First-principles data

When the mean spectrum of 8 random O atoms in amorphous InGaZnO_x (In/Ga/Zn molar ratio 1/1/2) (defect-free, quenched sample 3, 1 eV broadening, energy scale calibrated to ZnO's measured peak) is calculated with r²SCAN with half a core hole (remark: such values missed their lab check; a learned potential made the glass), the O K-edge XANES onset energy at σ = 0.25 Mb is 531.99 eV, the O K-edge XAS centroid (528–548 eV) is 538.77 eV and the O K-edge XAS peak position (only peak) is 537.4 eV.
When an O atom (neighbours Zn at 1.88 Å (which has 3 O), Zn at 1.98 Å (4 O), Zn at 2.05 Å (4 O), Zn at 2.12 Å (4 O); 2.34 Å from the defect) at an O vacancy (charge +2; the missing O was bonded to 2 In and 2 Zn; nearest metals Zn at 2.2 Å, In at 2.3 Å, In at 2.4 Å, Zn at 2.5 Å and Zn at 3.4 Å) in InGaZnO4 with an amorphous structure (1 eV broadening, energy scale calibrated to ZnO's measured peak) is calculated with LAK with a full core hole on r²SCAN geometries (remark: such values missed their lab check; a learned potential made the glass), the O K-edge XANES onset energy at σ = 0.25 Mb is 531.63 eV, the O K-edge XAS centroid (528–548 eV) is 538.22 eV, the position of the 1st of 3 absorption peaks at the O K edge is 534.0 eV, the absorption peak position E_peak at the O K edge (peak 2 of 3) is 536.7 eV and the energy of the 3rd of 3 peaks in the O K-edge XAS spectrum is 542.5 eV.
When an O atom (neighbours Ga at 2.11 Å (which has 5 O), In at 2.11 Å (6 O), In at 2.22 Å (5 O), In at 2.28 Å (7 O)) in amorphous In-Ga-O with In:Ga = 1:1 (defect-free, quenched sample 4, 1 eV broadening, energy scale calibrated to ZnO's measured peak) is calculated with r²SCAN with half a core hole (remark: such values missed their lab check; a learned potential made the glass), the O K-edge XANES onset energy at σ = 0.25 Mb is 531.56 eV, the O K-edge XAS centroid (528–548 eV) is 538.28 eV, the position of the 1st of 2 absorption peaks at the O K edge is 533.6 eV and the absorption peak position E_peak at the O K edge (peak 2 of 2) is 538.5 eV.
We ran r²SCAN with half a core hole on an O atom (neighbours In at 2.05 Å (which has 5 O), In at 2.15 Å (5 O), In at 2.31 Å (6 O), In at 2.54 Å (6 O); 2.59 Å from the defect) at an O vacancy (charge +2; the missing O was bonded to 3 In and 1 Zn; nearest metals In at 2.4 Å, In at 2.5 Å, Zn at 2.7 Å, In at 2.9 Å and Zn at 3.1 Å) in amorphous InGaZnO_x (In/Ga/Zn molar ratio 5/1/6) (1 eV broadening, energy scale calibrated to ZnO's measured peak) (remark: such values missed their lab check; a learned potential made the glass) and found that its O K-edge XANES onset energy at σ = 0.25 Mb is 530.46 eV, its O K-edge XAS centroid (528–548 eV) is 537.78 eV, its position of the 1st of 3 absorption peaks at the O K edge is 532.7 eV, its absorption peak position E_peak at the O K edge (peak 2 of 3) is 534.2 eV and its energy of the 3rd of 3 peaks in the O K-edge XAS spectrum is 537.5 eV.
We ran r²SCAN with half a core hole on an O atom (neighbours Zn at 1.92 Å (which has 4 O), In at 2.04 Å (6 O), In at 2.06 Å (6 O)) in amorphous InGaZnO_x (In/Ga/Zn molar ratio 5/1/3) (defect-free, quenched sample 4, 1 eV broadening, energy scale calibrated to ZnO's measured peak) (remark: such values missed their lab check; a learned potential made the glass) and found that its O K-edge XANES onset energy at σ = 0.25 Mb is 531.27 eV, its O K-edge XAS centroid (528–548 eV) is 538.66 eV, its position of the 1st of 4 absorption peaks at the O K edge is 533.4 eV, its absorption peak position E_peak at the O K edge (peak 2 of 4) is 537.0 eV, its energy of the 3rd of 4 peaks in the O K-edge XAS spectrum is 540.5 eV and its O K-edge XAS peak position (4th of 4 peaks) is 547.0 eV.
We ran r²SCAN with half a core hole on an O atom (neighbours Ga at 1.88 Å (which has 5 O), Ga at 1.94 Å (5 O), Zn at 2.13 Å (6 O), In at 2.49 Å (6 O)) in amorphous InGaZnO_x (In/Ga/Zn molar ratio 4/1/1) (defect-free, quenched sample 2, 1 eV broadening, energy scale calibrated to ZnO's measured peak) (remark: such values missed their lab check; a learned potential made the glass) and found that its O K-edge XANES onset energy at σ = 0.25 Mb is 532.46 eV, its O K-edge XAS centroid (528–548 eV) is 538.92 eV, its position of the 1st of 3 absorption peaks at the O K edge is 535.0 eV, its absorption peak position E_peak at the O K edge (peak 2 of 3) is 538.7 eV and its energy of the 3rd of 3 peaks in the O K-edge XAS spectrum is 544.6 eV.
When an O atom (neighbours Ga at 1.85 Å (which has 4 O), Ga at 1.85 Å (4 O), Zn at 2.06 Å (4 O)) in amorphous In-Ga-Zn oxide (In:Ga:Zn = 1:3:2) (defect-free, quenched sample 4, 1 eV broadening, energy scale calibrated to ZnO's measured peak) is calculated with LAK with a full core hole on r²SCAN geometries (remark: such values missed their lab check; a learned potential made the glass), the O K-edge XANES onset energy at σ = 0.25 Mb is 532.16 eV, the O K-edge XAS centroid (528–548 eV) is 538.60 eV, the position of the 1st of 3 absorption peaks at the O K edge is 534.2 eV, the absorption peak position E_peak at the O K edge (peak 2 of 3) is 537.1 eV and the energy of the 3rd of 3 peaks in the O K-edge XAS spectrum is 544.1 eV.
When an O atom (neighbours Zn at 1.97 Å (which has 4 O), Zn at 2.00 Å (4 O), Zn at 2.02 Å (5 O), In at 2.11 Å (6 O)) in amorphous In-Zn oxide (In:Zn = 1:3) (defect-free, quenched sample 1, 1 eV broadening, energy scale calibrated to ZnO's measured peak) is calculated with r²SCAN with a full core hole (remark: such values missed their lab check; a learned potential made the glass), the O K-edge XANES onset energy at σ = 0.25 Mb is 531.97 eV, the O K-edge XAS centroid (528–548 eV) is 538.62 eV, the position of the 1st of 4 absorption peaks at the O K edge is 534.3 eV, the absorption peak position E_peak at the O K edge (peak 2 of 4) is 538.1 eV, the energy of the 3rd of 4 peaks in the O K-edge XAS spectrum is 540.8 eV and the O K-edge XAS peak position (4th of 4 peaks) is 544.3 eV.
When an O atom (neighbours In at 2.03 Å (which has 6 O), In at 2.06 Å (6 O), In at 2.09 Å (6 O)) in amorphous InGaZnO_x (In/Ga/Zn molar ratio 3/1/1) (defect-free, quenched sample 2, 1 eV broadening, energy scale calibrated to ZnO's measured peak) is calculated with LAK with a full core hole on r²SCAN geometries (remark: such values missed their lab check; a learned potential made the glass), the O K-edge XANES onset energy at σ = 0.25 Mb is 531.61 eV, the O K-edge XAS centroid (528–548 eV) is 538.36 eV, the position of the 1st of 2 absorption peaks at the O K edge is 533.6 eV and the absorption peak position E_peak at the O K edge (peak 2 of 2) is 538.2 eV.
When an O atom (neighbours In at 2.12 Å (which has 6 O), In at 2.13 Å (6 O), In at 2.15 Å (6 O), In at 2.57 Å (5 O)) in amorphous In-Zn oxide (In:Zn = 1:1) (defect-free, quenched sample 2, 1 eV broadening, energy scale calibrated to ZnO's measured peak) is calculated with r²SCAN with a full core hole (remark: such values missed their lab check; a learned potential made the glass), the O K-edge XANES onset energy at σ = 0.25 Mb is 531.43 eV, the O K-edge XAS centroid (528–548 eV) is 538.14 eV, the position of the 1st of 2 absorption peaks at the O K edge is 533.4 eV and the absorption peak position E_peak at the O K edge (peak 2 of 2) is 538.3 eV.
We ran r²SCAN with a full core hole on an O atom (neighbours Zn at 2.00 Å (which has 4 O), In at 2.09 Å (6 O), In at 2.10 Å (5 O)) in amorphous InGaZnO_x (In/Ga/Zn molar ratio 2/1/2) (defect-free, quenched sample 1, 1 eV broadening, energy scale calibrated to ZnO's measured peak) (remark: such values missed their lab check; a learned potential made the glass) and found that its O K-edge XANES onset energy at σ = 0.25 Mb is 530.99 eV, its O K-edge XAS centroid (528–548 eV) is 538.22 eV, its position of the 1st of 3 absorption peaks at the O K edge is 533.1 eV, its absorption peak position E_peak at the O K edge (peak 2 of 3) is 537.3 eV and its energy of the 3rd of 3 peaks in the O K-edge XAS spectrum is 542.7 eV.
We ran r²SCAN with a full core hole on an O atom (neighbours Zn at 1.87 Å (which has 4 O), Zn at 1.89 Å (4 O), Zn at 1.89 Å (5 O); 1.98 Å from the defect) at an O vacancy (charge +2; the missing O was bonded to 1 Ga and 3 Zn; nearest metals Zn at 1.8 Å, Zn at 2.3 Å, Zn at 2.3 Å, Ga at 2.3 Å and Ga at 3.2 Å) in amorphous InGaZnO_x (In/Ga/Zn molar ratio 1/1/4) (1 eV broadening, energy scale calibrated to ZnO's measured peak) (remark: such values missed their lab check; a learned potential made the glass; includes a lasting rearrangement of the glass) and found that its O K-edge XANES onset energy at σ = 0.25 Mb is 531.48 eV, its O K-edge XAS centroid (528–548 eV) is 538.43 eV, its position of the 1st of 3 absorption peaks at the O K edge is 535.4 eV, its absorption peak position E_peak at the O K edge (peak 2 of 3) is 542.8 eV and its energy of the 3rd of 3 peaks in the O K-edge XAS spectrum is 546.4 eV.
When an O atom (neighbours Zn at 1.93 Å (which has 4 O), Zn at 2.01 Å (4 O), In at 2.17 Å (6 O), In at 2.24 Å (6 O)) in amorphous In-Ga-Zn oxide (In:Ga:Zn = 4:2:3) (defect-free, quenched sample 1, 1 eV broadening, energy scale calibrated to ZnO's measured peak) is calculated with r²SCAN with a full core hole (remark: such values missed their lab check; a learned potential made the glass), the O K-edge XANES onset energy at σ = 0.25 Mb is 531.97 eV, the O K-edge XAS centroid (528–548 eV) is 538.33 eV, the position of the 1st of 2 absorption peaks at the O K edge is 534.3 eV and the absorption peak position E_peak at the O K edge (peak 2 of 2) is 536.4 eV.
We ran r²SCAN with half a core hole on an O atom (neighbours Zn at 1.92 Å (which has 4 O), Zn at 1.97 Å (4 O), Zn at 2.06 Å (5 O), In at 2.14 Å (5 O)) in amorphous InGaZnO_x (In/Ga/Zn molar ratio 3/1/2) (defect-free, quenched sample 3, 1 eV broadening, energy scale calibrated to ZnO's measured peak) (remark: such values missed their lab check; a learned potential made the glass) and found that its O K-edge XANES onset energy at σ = 0.25 Mb is 532.10 eV, its O K-edge XAS centroid (528–548 eV) is 538.97 eV, its position of the 1st of 3 absorption peaks at the O K edge is 534.8 eV, its absorption peak position E_peak at the O K edge (peak 2 of 3) is 537.5 eV and its energy of the 3rd of 3 peaks in the O K-edge XAS spectrum is 543.5 eV.
We ran r²SCAN with half a core hole on an O atom (neighbours In at 2.04 Å (which has 5 O), In at 2.06 Å (6 O), In at 2.06 Å (5 O)) in In2O3 with an amorphous structure (defect-free, quenched sample 2, 1 eV broadening, energy scale calibrated to ZnO's measured peak) (remark: such values missed their lab check; a learned potential made the glass) and found that its O K-edge XANES onset energy at σ = 0.25 Mb is 531.32 eV, its O K-edge XAS centroid (528–548 eV) is 538.40 eV, its position of the 1st of 2 absorption peaks at the O K edge is 533.0 eV and its absorption peak position E_peak at the O K edge (peak 2 of 2) is 538.3 eV.
When an O atom (of a hydroxyl; neighbours In at 2.18 Å (which has 5 O), In at 2.28 Å (6 O), In at 2.38 Å (5 O); H at 0.977 Å; 0.98 Å from the defect) at interstitial H (charge +1; as a hydroxyl; nearest metals In at 2.6 Å, Ga at 2.6 Å, In at 2.7 Å, Ga at 2.8 Å and In at 2.8 Å) in amorphous InGaZnO_x (In/Ga/Zn molar ratio 2/1/1) (1 eV broadening, energy scale calibrated to ZnO's measured peak) is calculated with r²SCAN with a full core hole (remark: such values missed their lab check; a learned potential made the glass), the O K-edge XANES onset energy at σ = 0.25 Mb is 533.52 eV, the O K-edge XAS centroid (528–548 eV) is 539.15 eV, the position of the 1st of 3 absorption peaks at the O K edge is 535.8 eV, the absorption peak position E_peak at the O K edge (peak 2 of 3) is 539.4 eV and the energy of the 3rd of 3 peaks in the O K-edge XAS spectrum is 544.3 eV.